| crystal | space group | system | functional | remark | result |
|---|---|---|---|---|---|
| Ag2AlTi | P4/mmm, no. 123 | - | LDA | - | density of states within about 0.2 eV of the Fermi level 0.755 states/eV per atom; mean Fermi velocity 4.526 10⁵ m/s; spin polarisation near the Fermi level -3.71 %; largest spin moment on one atom 0.656 μB |
| In2SbSe | P4/mmm, no. 123 | - | BEEF-vdW | - | density of states within about 0.2 eV of the Fermi level 0.337 states/eV per atom; mean Fermi velocity 9.247 10⁵ m/s |
| (110) CaZn5Zr4 surface | P4/mmm, no. 123 | 9.5 Å film | PBEsol | - | density of states within about 0.2 eV of the Fermi level 0.885 states/eV per atom |
| BiScZr | - | (001) thin film, about 8 Å thick (on the ordered crystal's own axes) | mTASK | - | density of states within about 0.2 eV of the Fermi level 0.547 states/eV per atom |
| VRuAg2 | P4/nmm | (101) surface, 8.6 Å film | rev-vdW-DF2 | - | density of states within about 0.2 eV of the Fermi level 0.499 states/eV per atom |
| (010) fergusonite cerium niobate surface | - | 5.6 Å film | PBEsol | - | density of states within about 0.2 eV of the Fermi level 1.399 states/eV per atom; spin polarisation near the Fermi level 99.99 %; largest spin moment on one atom 0.873 μB |
| Hf2IrSi2 | Immm | (100) surface, 7.5 Å film | r2SCAN+SOC | - | density of states within about 0.2 eV of the Fermi level 0.653 states/eV per atom |
| (001) La5RuTe4 surface | I4/m, no. 87 | 6.4 Å film | vdW-DF3-opt2 | - | density of states within about 0.2 eV of the Fermi level 0.977 states/eV per atom |
| TaVSi | Pnma | (001) surface, 3.9 Å film | PBEsol | - | density of states within about 0.2 eV of the Fermi level 0.773 states/eV per atom |
| (001) NiRu4 surface | Immm, no. 71 | 6.5 Å film | LDA | - | density of states within about 0.2 eV of the Fermi level 1.262 states/eV per atom |
| (110) pyrite-type rhodium dioxide surface | - | 6.8 Å film | HSE06 | - | density of states within about 0.2 eV of the Fermi level 0.438 states/eV per atom |
| (10-11) Al3Fe8 surface | R-3m, no. 166 | 3.4 Å film | r²SCAN | - | density of states within about 0.2 eV of the Fermi level 0.661 states/eV per atom; spin polarisation near the Fermi level -33.82 %; largest spin moment on one atom 2.944 μB |
| (100) MoO3Y surface | Pnma, no. 62 | 11.8 Å film | PBEsol | not the ground state | density of states within about 0.2 eV of the Fermi level 0.520 states/eV per atom; largest spin moment on one atom 0.000 μB |
| Al5MgSc4 | P4/mmm, no. 123 | - | r²SCAN | - | density of states within about 0.2 eV of the Fermi level 0.518 states/eV per atom |
| S3Se2Sn3Te | Cm, no. 8 | isolated sheet, 2 layers | rVV10 | - | density of states within about 0.2 eV of the Fermi level 0.180 states/eV per atom |
| LaSc5Zn4 | - | (101) film, about 10 Å thick (on the ordered crystal's own axes), with Mg for the outermost Sc | PBEsol | - | density of states within about 0.2 eV of the Fermi level 1.083 states/eV per atom |
| (10-10) BiMg5 surface | R32, no. 155 | 4.8 Å film | HSE03 | doubtful | density of states within about 0.2 eV of the Fermi level 0.312 states/eV per atom |
| PtS2Se2Ta | Cm, no. 8 | - | r2SCAN+D3(BJ) | - | density of states within about 0.2 eV of the Fermi level 0.555 states/eV per atom |
| (010) TaTiW2 surface | Imm2, no. 44 | 9.0 Å film | r²SCAN | - | density of states within about 0.2 eV of the Fermi level 0.954 states/eV per atom |
| Nb2WTiC4 | R3m | (11-20) surface, 4.6 Å film | r²SCAN | - | density of states within about 0.2 eV of the Fermi level 0.456 states/eV per atom |
| (100) CoPd2 surface | C2/m, no. 12 | 9.7 Å film | HSE06 | doubtful: the cells may be in different spin or electronic states, so their differences needn't come from the stated change | density of states within about 0.2 eV of the Fermi level 0.293 states/eV per atom; spin polarisation near the Fermi level -24.90 %; largest spin moment on one atom 2.470 μB |
| (100) Al2BaGe2 surface | I4/mmm, no. 139 | 8.5 Å film | vdW-DF2 | doubtful | density of states within about 0.2 eV of the Fermi level 0.496 states/eV per atom |
| (11-20) AlCTi2 surface | R3m, no. 160 | 4.5 Å film | r2SCAN+D3(BJ)-ATM | - | density of states within about 0.2 eV of the Fermi level 0.831 states/eV per atom |
| Pd8PtSn2 | - | (001) thin film, about 12 Å thick (on the ordered crystal's own axes), with Au for the outermost Pd | HSE06 | doubtful | density of states within about 0.2 eV of the Fermi level 0.434 states/eV per atom |